Simulation summary

Within r2SCAN+U, BiCuO2 (bismuth copper oxide) [Pbca] is found to have an energy of formation of -0.96 eV per atom.
Within HSE06, Na2LaAg(BO3)2 [P21/c] is found to have an energy of formation of -2.31 eV per atom.
Within r2SCAN, La2Pt2O7 (lanthanum platinum oxide) [Fd-3m] is found to have a density of 8.77 g/cm³ and an energy above competing phases of 1 meV/atom.
Within r2SCAN, Nd4TaN5 (neodymium tantalum nitride) [C2/m] is found to have a contrast of the reflectance between polarisations at 555 nm of 8 points.